Calculations on Ba$_{2}$TbNbO$_{6}$ (I4/m) with HISS yield a maximum spin magnetic moment on a single atom of 5.887 μB. Calculations on the (11-20) surface of RuTlF6 (R-3m) (7.7 Å film) with r2SCAN meta-GGA yield a maximum spin magnetic moment on a single atom of 1.808 μB. Calculations on Ga on the Co site in Pb2CoWO6 (C2/m, #12) (substituted fraction x = 1/4) with r2SCAN meta-GGA (remark: not the ground state; doubtful: the run may have ended in a false, metastable or unconverged electronic or spin state) yield a maximum spin magnetic moment on a single atom of 2.541 μB. Calculations on a neutral interstitial H atom in In$_{6}$ReO$_{12}$ (R$\bar{3}$) (38 atoms per supercell) with r2SCAN meta-GGA (remark: doubtful) yield a maximum spin magnetic moment on a single atom of 1.057 μB. With DFT-LDA, we obtain for a neutral La-on-Tl antisite (site 1 of 2) in LaScTl2Se4 (P2/m) (32-atom cell) a maximum spin magnetic moment on a single atom of 0.000 μB. With HSE06 hybrid DFT, we obtain for the (100) surface plane of NiSb$_{2}$O$_{6}$ (P4$_{2}$/mnm) (9.3 Å thick film) a maximum spin magnetic moment on a single atom of 1.757 μB. Calculations on the (100) surface plane of H$_{2}$MnOCl$_{2}$ (Pnma) (8.9 Å thick film) with PBEsol+U yield a maximum spin magnetic moment on a single atom of 4.704 μB. Calculations on pyrochlore Sc$_{2}$Mn$_{2}$O$_{7}$ with GAM yield a maximum spin magnetic moment on a single atom of 3.045 μB. With HSE06 hybrid DFT, we obtain for a freestanding sheet of Li$_{2}$OsCl$_{6}$ (R$\bar{3}$) (layer count 1) a maximum spin magnetic moment on a single atom of 1.426 μB. With r2SCAN meta-GGA, we obtain for a sheet of VPt3S4Se4 (Pm) (1 layer) a maximum spin magnetic moment on a single atom of 1.240 μB. With DFT-LDA, we obtain for CuI2O6 (P21/m) a maximum spin magnetic moment on a single atom of 0.001 μB. Calculations on beta-FeSO$_{4}$ with r2SCAN+rVV10 yield a maximum spin magnetic moment on a single atom of 3.526 μB. In the lab, FeSO4 (orthorhombic, Cmcm) shows an ordered moment of 4.1 μB (for Fe, 4.2 K). Calculations on K$_{4}$MnCl$_{6}$ (Im$\bar{3}$m) with r2SCAN meta-GGA yield a maximum spin magnetic moment on a single atom of 4.574 μB. With HISS, we obtain for a (100) thin film of FeSb$_{2}$O$_{6}$ (about 9 Å thick, with sulfur in place of the outermost oxygen) (remark: doubtful: the run may have ended in a false, metastable or unconverged electronic or spin state) a maximum spin magnetic moment on a single atom of 4.234 μB. With HISS, we obtain for the (11$\bar{2}$0) surface plane of CrTi$_{2}$MoN$_{4}$ (P3m1) (5.6 Å thick film) a maximum spin magnetic moment on a single atom of 2.661 μB. Calculations on CuO$_{2}$F$_{2}$ (C2/m) with sX-LDA yield a maximum spin magnetic moment on a single atom of 0.893 μB.